Computed values

* Cd(NH3)4C2O4 (#2): r2SCAN+rVV10 rigidity modulus 6 GPa, Young's modulus 17 GPa
* Cu2HgSnSe2S2 (C2): DFT (r2SCAN) rigidity modulus 23 GPa, Young's modulus 62 GPa
* Au7Al4S10 (Ibam): DFT (r2SCAN) rigidity modulus 15 GPa, Young's modulus 37 GPa
* GeTe2 (germanium ditelluride) (#137): r2SCAN+D4 rigidity modulus 9 GPa, Young's modulus 25 GPa
* Ra4HfZr2TaO12 (#123): DFT (r2SCAN) rigidity modulus 98 GPa, Young's modulus 246 GPa
* CsAgZrS3 (P21/m): r2SCAN+rVV10 rigidity modulus 21 GPa, Young's modulus 54 GPa
* MoCoGe (F-43m): DFT (r2SCAN) rigidity modulus 79 GPa, Young's modulus 210 GPa
* LiVO3 (lithium metavanadate) (#29): r2SCAN+U rigidity modulus 24 GPa, Young's modulus 60 GPa
* Ba3Ge2N2 (#11): r2SCAN+rVV10 rigidity modulus 24 GPa, Young's modulus 62 GPa
* Li4SiO4 (tetralithium orthosilicate) (#63): DFT (r2SCAN) rigidity modulus 60 GPa, Young's modulus 149 GPa [measured: Li4SiO4 (P21/m): Young's modulus 138 GPa (ceramic)]
* Hf2ZrGe3Sb2Te (#129): r2SCAN+rVV10 rigidity modulus 70 GPa, Young's modulus 171 GPa
* NaZn2AlTe4 (#82): DFT (r2SCAN) rigidity modulus 14 GPa, Young's modulus 37 GPa
* LaAc2GaN3 (#4): DFT (PBEsol) rigidity modulus 50 GPa, Young's modulus 130 GPa
* Ba8RuTa15O48 (P312): DFT (r2SCAN) rigidity modulus 39 GPa, Young's modulus 103 GPa
* Li29Zn2O(CN2)15(NH2) (#1): DFT (r2SCAN) rigidity modulus 16 GPa, Young's modulus 42 GPa
* Ta2ReCoAl2 (#12): DFT (r2SCAN) rigidity modulus 113 GPa, Young's modulus 288 GPa
* ThNiAuGaAl (P4/nmm): DFT (r2SCAN) rigidity modulus 42 GPa, Young's modulus 115 GPa
* Zn2Hf4N3 (#164): DFT (r2SCAN) rigidity modulus 88 GPa, Young's modulus 224 GPa
* NaAs (#14): r2SCAN+rVV10 rigidity modulus 16 GPa, Young's modulus 42 GPa
* RuPtAs (Fm-3m): r2SCAN+rVV10 rigidity modulus 76.7 GPa, Young's modulus 206 GPa
* NiTa24S49 (#8): DFT (r2SCAN) rigidity modulus 23 GPa, Young's modulus 58 GPa
* skippenite (Bi2TeSe2): r2SCAN+D4 rigidity modulus 18 GPa, Young's modulus 45 GPa
* AcPtPb (#189): DFT (r2SCAN) rigidity modulus 36 GPa, Young's modulus 93 GPa
* Hf3CuBe5 (#189): DFT (r2SCAN) rigidity modulus 96 GPa, Young's modulus 232 GPa